Calculated properties

| Compound | Case | Theory | Remark | Result |
|---|---|---|---|---|
| gaseous AlH(NMe2)2 | - | PBE0-D3(BJ) | - | dipole moment 0.84 D; HOMO energy -5.97 eV; calculated HOMO-LUMO gap 5.71 eV; zero-point energy 450.6 kJ/mol; standard entropy at 298 K 410 J/(mol K); harmonic wavenumber of the strongest infrared band 2973 cm-1 |
| amorphous HfO2 with 6.7 OH/nm² | benzotriazole adsorbed, lateral cell area: 1.19 nm² | r²SCAN+rVV10 | one patch of a glass that a learned potential made | change in the cell's dipole moment on adsorption (positive if its positive end points outward) 0.30 e Å; zero-point correction to the adsorption energy 0.07 eV; harmonic entropy of adsorption (250 °C, 1 bar) -199 J/(mol K) |